First-principles data

wurtzite AlN (space group P6₃mc), carbon substituting for nitrogen next to lithium substituting for aluminum, in its lowest form at each charge
functional: DD-r2SCAN
remark: not checked against measurements
lowest principal value of the elastic dipole (positive if it expands the crystal) (charge -1, Fermi level at the valence band top): -3.1 eV
middle principal value of the elastic dipole (positive if it expands the crystal) (charge -1, Fermi level at the valence band top): 16.3 eV
highest principal value of the elastic dipole (positive if it expands the crystal) (charge -1, Fermi level at the valence band top): 16.3 eV

Si2N2O (space group Cmc21), vacancy of O next to a vacancy of O, in its lowest form at each charge
functional: DD-r2SCAN
remark: not checked against measurements
lowest principal value of the elastic dipole (positive if it expands the crystal) (charge 0): -38.0 eV
middle principal value of the elastic dipole (positive if it expands the crystal) (charge 0): -10.5 eV
highest principal value of the elastic dipole (positive if it expands the crystal) (charge 0): -7.1 eV

MnP-type NiSi (space group Pnma), Mn on Ni's site next to a vacancy of Ni, in the lowest form on its migration path
functional: DFT-r2SCAN
remark: a rival form or path lies close; not checked against measurements
lowest principal value of the elastic dipole (positive if it expands the crystal): -5.8 eV
middle principal value of the elastic dipole (positive if it expands the crystal): -3.2 eV
highest principal value of the elastic dipole (positive if it expands the crystal): 0.0 eV

4H-SiC (space group P63mc), interstitial Al, in the lowest form on its migration path
functional: DFT-HSE06
remark: a rival form or path lies close; not checked against measurements
lowest principal value of the elastic dipole (positive if it expands the crystal) (charge +1, Fermi level at the valence band top): 17.2 eV
middle principal value of the elastic dipole (positive if it expands the crystal) (charge +1, Fermi level at the valence band top): 18.8 eV
highest principal value of the elastic dipole (positive if it expands the crystal) (charge +1, Fermi level at the valence band top): 24.9 eV